Simulation summary

1. trigonal TaW$_4$MoAs$_6$ in P3m1, ε = +1.6% along [0001], all other strain components zero: DFT (PBEsol) density of states within about 0.4 eV of the Fermi level 0.968 states/eV per atom, energy relative to the unstrained cell 5.100 meV/atom, uniaxial stress, positive in tension 6.086 GPa